LiYbPb [P$\bar{6}$m2] by MACE-MPA-0 (machine-learned potential) → ΔH$_f$ -0.48 eV/atom
Rb2GeClBr5 [I4mm], +2.4% biaxial strain in the (001) plane, other dimensions held by r2SCAN → effective mass of electrons 0.44 m₀
ThZrTiO$_6$ [Cm], -1.6% axial strain in the [100] direction by r2SCAN+rVV10 → computed minimum direct band gap 3.794 eV
MgAg$_2$SiTeSe$_3$ [P1] by r2SCAN → energy difference ΔE with respect to the Cm arrangement having 67% dissimilar-atom pairs -19.48 meV per atom
Ni$_5$Al$_7$ [Amm2] by MACE-MPA-0 (machine-learned potential) → V/N 13.1 A^3/atom
Li$_9$NTe$_3$ [Pm$\bar{3}$m] by AM05 (remark: doubtful: it includes the strain energy of another functional's geometry) → ΔH$_f$ -0.79 eV/atom
NaCaHfNbO6 [F-43m] by PBEsol (remark: doubtful) → hole effective mass (harmonic mean over directions) 1.447 m₀
CoPdZrSi$_2$ [F222], atomic ordering with I$\bar{4}$m2 symmetry by r2SCAN → DOS within ~0.4 eV of E$_F$ 0.596 states/eV per atom
TaRu8 [I4/mmm], +1% uniaxial strain along [001], other dimensions held by GFN1-xTB (tight binding) → strain energy 2.155 meV per atom, uniaxial tensile stress (negative in compression) 3.549 GPa
Hf6GaAl [P-6m2] by MACE-MPA-0 (machine-learned potential) → arithmetic mean of the Voigt and Reuss shear moduli 41.60 GPa, Young's modulus (Voigt–Reuss–Hill average) 111.2 GPa, elastic stiffness constant C$_{11}$ 171.8 GPa, elastic stiffness constant C$_{12}$ 114.9 GPa, elastic stiffness constant C$_{13}$ 71.17 GPa, elastic stiffness constant C$_{33}$ 168.9 GPa
Pt2ZnPb2 [P-3m1], on the lattice of Pt2ZnGa2 by LDA → DOS within ~0.2 eV of E$_F$ 0.446 states/eV per atom
C$_{22}$H$_{24}$S$_2$ [P$\bar{1}$], at 0.5 gigapascals by rVV10 (remark: doubtful) → effective mass of electrons 3.31 m₀
Sr3Cu2O5 [Immm] by HSE06 → computed band gap E$_g$ 0.00 eV
CsHI$_2$ [I4/mcm] by PBEsol → ΔH$_f$ -0.98 eV/atom
SrPd$_2$Si$_2$ [P4/nmm], +3.38% [001]/[110] shear strain by HLE17 → DOS within ~0.2 eV of E$_F$ 0.454 states/eV per atom
Ge2Te3 [P1] by r2SCAN → density 5.584 g cm⁻³, average nearest-neighbor distance 2.776 Å, lattice parameter along the a axis 6.359 Å, lattice parameter b 6.616 Å, lattice constant c 9.052 Å, Ge-site bond distance averaged over the first neighbor shell 3.200 Å
BaGe$_5$ [P6/mmm] by r2SCAN+rVV10 → computed band gap E$_g$ 0.00 eV
Sn$_3$Zn$_3$Se$_4$Te$_2$ [P3m1] by r2SCAN → ΔH$_f$ -0.40 eV/atom
Cd3ZnSe4 [R3m] by HSE06 → effective mass of electrons 0.11 m₀
In$_2$Al$_4$As$_5$Bi [P3m1] by PBEsol → K$_0$ 60 GPa
P$_4$SO$_6$ [P2$_1$/c], at 3 gigapascals by PBEsol+D3(BJ) → hole effective mass (harmonic mean over directions) 0.667 m₀
V2Mn3CoSi2 [R3m] by r2SCAN (remark: doubtful: the average over energy may be far from the value at the Fermi level itself, and can even change the other way) → DOS within ~0.2 eV of E$_F$ 0.162 states/eV per atom
Au$_4$Zn$_2$Al [I4/mmm], +2.4% biaxial (001) strain at constant perpendicular cell length by r2SCAN (remark: doubtful) → strain energy 14.63 meV per atom
TiSe [Pnma], -2.4% biaxial strain in the (001) plane by LAK → computed band gap E$_g$ 0.00 eV
PbCdZnSe$_3$ [P3m1] by PET-OMat-S (machine-learned potential) → ΔH$_f$ -0.52 eV/atom
Rb$_2$TeCl$_4$Br$_2$ [I4/mmm] by HSE06 → density 3.300 g cm⁻³, average nearest-neighbor distance 2.842 Å, lattice parameter along the a axis 7.519 Å, lattice constant c 10.68 Å, average distance from the Te site to its 6 nearest neighbors 2.588 Å
La$_4$Pb$_2$O [I4/mmm], -1.2% axial strain in the [100] direction by PBEsol → V/N 29.0 A^3/atom
AuCoO2 [P63/mmc], -2.25% uniaxial strain along [0001], other dimensions held by MS-PBEl → strain energy 8.609 meV per atom, uniaxial tensile stress (negative in compression) -10.91 GPa
Pt$_3$Te$_2$ [R32] by SCAN → DOS within ~0.2 eV of E$_F$ 0.292 states/eV per atom
Mo3VSe8 [P-6m2] by r2SCAN+D3(BJ) → highest spin magnetic moment among all atomic sites 1.104 μ_B
Ta$_3$SBr$_7$ [Cm], +3% axial strain in the [010] direction by r2SCAN+D3(BJ) → V/N 25.4 A^3/atom
D019 Ti$_3$Sn [P6$_3$/mmc], (0001) in-plane biaxial strain of +1% by PBEsol (remark: doubtful: the average over energy may be far from the value at the Fermi level itself, and can even change the other way) → DOS within ~0.2 eV of E$_F$ 1.093 states/eV per atom